According to r²SCAN-L, rhombohedral lanthanum orthoferrite (uniaxial strain ε = -3% along [0001]) has a computed band gap of 0.00 eV.

At the HSE06 level, GaAlB₂N₄ in R3m ((0001) plane strained biaxially by -0.5%) shows a computed band gap of 3.95 eV.

According to GFN1-xTB (tight binding), B7P2As3Sb2 in R3m has a computed band gap of 0.83 eV.

According to optB88-vdW, manganese monosilicide (MnSi) in Pm3̄m has a computed band gap of 0.00 eV. As measured, MnSi (P213) has a band gap of 0 eV (a metal, no gap).

At the HSE06 level, Li6YLuP4 in C2/m shows a computed band gap of 0.80 eV.

According to EV93, zinc telluride (ZnTe) in P6₄22 has a computed band gap of 0.89 eV. Measurements on ZnTe (F-43m) find a band gap of 2.2 eV (approximate).

At the BLYP level, SnCd₄Se₂Te₃ in Cm (with the lattice vectors of SnGe₄Se₂Te₃) shows a computed band gap of 0.00 eV.

According to r²SCAN+D3(BJ), germanium ditelluride (GeTe₂) in P2₁/c (external pressure of 1.5 GPa) has a computed band gap of 0.00 eV. Experiment gives GeTe2 (phase not stated) an optical gap of 0.82 eV (film, annealed at 100 °C, partly crystallised, Tauc plot).